Computed values

Q: What does r2SCAN meta-GGA give for Ta2AlB6 in P6/mmm?
A: The density is 9.36 g/cm³, the cohesive energy is 6.77 eV/atom and the states at Fermi level is 0.25 per eV per atom.

Task: estimate the MS2 result for CuBe5 in F-43m.
Answer: density 3.58 g/cm³ and states at Fermi level 0.15 per eV per atom

Q: What does r2SCAN meta-GGA give for Pd5In2Ge in Pbam?
A: The density is 10.70 g/cm³, the energy above competing phases is 23 meV/atom, the cohesive energy is 4.19 eV/atom and the states at Fermi level is 0.34 per eV per atom.

Q: What does r2SCAN+rVV10 give for SrGeO3 in Pm-3m?
A: The density is 6.34 g/cm³, the energy above competing phases is 42 meV/atom and the cohesive energy is 5.44 eV/atom.
In the lab, SrGeO3 (triclinic, P-1) shows a density of 4.47 g/cm³ (direct density measurement).

Q: What does r2SCAN meta-GGA give for HfZr4N6 in Cmcm?
A: The density is 7.77 g/cm³, the energy above competing phases is 39 meV/atom, the cohesive energy is 7.10 eV/atom and the states at Fermi level is 0.24 per eV per atom.

Q: What does r2SCAN+rVV10 give for CdZnBe3S5 in P1?
A: The density is 3.56 g/cm³, the energy above competing phases is 32 meV/atom and the cohesive energy is 4.07 eV/atom.

Task: estimate the r2SCAN meta-GGA result for V12Re3Tc in Cmmm.
Answer: density 9.78 g/cm³, energy above competing phases 2 meV/atom, cohesive energy 5.62 eV/atom and states at Fermi level 0.86 per eV per atom

Task: estimate the r2SCAN meta-GGA result for Sc7VPd40Sn8 in I4/mmm.
Answer: density 9.71 g/cm³, cohesive energy 4.65 eV/atom and states at Fermi level 0.218 per eV per atom

Task: estimate the r2SCAN+rVV10 result for Cd4Te2SeS in I-42m.
Answer: density 5.56 g/cm³, energy above competing phases 26 meV/atom and cohesive energy 2.62 eV/atom

Q: What does r2SCAN meta-GGA give for TaAsO4 in I-4?
A: The density is 5.99 g/cm³ and the energy above competing phases is 29 meV/atom.

Task: estimate the r2SCAN meta-GGA result for ScNb2Tc2 in R-3m.
Answer: density 8.46 g/cm³, energy above competing phases 55 meV/atom, cohesive energy 6.16 eV/atom and states at Fermi level 0.51 per eV per atom

Task: estimate the r2SCAN meta-GGA result for Li2CaO2 in Pnma.
Answer: density 2.87 g/cm³, energy above competing phases 124 meV/atom and cohesive energy 4.53 eV/atom

Task: estimate the r2SCAN+D4 result for Bi2Te3 in P-31c.
Answer: density 7.18 g/cm³ and energy above competing phases 13 meV/atom
When Bi2Te3 (rhombohedral, R-3m) is measured, the density is 7.7 g/cm³ (293 K).

Q: What does r2SCAN meta-GGA give for Ca3Cd2As2Se2 in Pnnm?
A: The density is 4.60 g/cm³, the energy above competing phases is 172 meV/atom and the cohesive energy is 3.41 eV/atom.

Q: What does PBE0 give for GdZr7O15F in P1?
A: The density is 6.08 g/cm³ and the energy above competing phases is 39 meV/atom.

Q: What does r2SCAN+D4 give for NiPtP4 in P-1?
A: The density is 6.70 g/cm³ and the energy above competing phases is 82 meV/atom.